At the DD-r²SCAN level, a Fe atom occupying a Ga lattice site complexed with the N vacancy (Fe(Ga)–V(N)) in gallium nitride (net spin moment: 5 μB for charge +3, 4 μB for charge +2, metastable defect configuration for charge +2) shows a mass-weighted displacement ΔQ between the charge states (+3/+2) of 4.86 amu^½ Å and a largest displacement of an atom between the charge states (+3/+2) of 0.56 Å.

At the HSE06 ΔSCF level, an O atom (bonded to 4 Hf at 2.10 to 2.17 Å; 3.4 Å from the defect's centre; 5.7 Å into the amorphous HfO2 from the interface) at interstitial H (charge +1; 5.6 Å into the amorphous HfO2 from the interface) in a stack of amorphous In3GaZn2O8 with an amorphous HfO2 overlayer (remark: atoms' shifts narrowly missed their lab check; one small model of the interface) shows a core-level O 1s binding-energy shift (relative to the same atom without the defect) of 0.39 eV.

According to harmonic transition-state theory on optB88-vdW//rev-vdW-DF2, the reaction Ti(CH3)Cl3* → Ti(CH2)Cl3* + H* on Al-terminated Al3Ti(110) precovered with 7.1 CH3 per nm² (1.4 nm² cell) (remark: the same calculation in rev-vdW-DF2 missed its lab check on clean surfaces' barriers; the layer has a lower arrangement that the search missed; the layer rearranges into a higher form than its reference, and a lower one may exist; the search may have missed a lower arrangement of the layer; the layer is metastable; a lower path may have been missed; may be too fast, as any rise to the separated fragments isn't counted) has a log10 of the reaction probability per collision from the gas (300 °C, if the layer doesn't block it) of -17.6.

At the hybrid DFT (HSE06) level, an O vacancy with added NH near the interface of amorphous Al2O3 on amorphous InGaZnO4 (in the amorphous InGaZnO4, 0.7 Å away from interface 2) (remark: one site in one model; a lower structure may be missing; the passivant doesn't stay bonded at the defect; includes a wider rearrangement of the stack; an unsure charge correction; not checked against measurements) shows a binding energy (positive if bound) relative to a free NH radical (Fermi level at the VBM of amorphous InGaZnO4) of 6.46 eV.